We ran r²SCAN+rVV10 on 2D NbOI₂ (monolayer, NbOI₂ prototype) (uniaxially strained by -2% along the halide-bridged axis, chain direction fixed, relaxation started from a polar structure) (remark: not checked against measurements) and found that its in-plane 2D stress along the metal–oxygen chain direction (positive = tensile) is -0.06 N/m and its 2D stress along the halogen-bridging direction, tension positive is -1.55 N/m.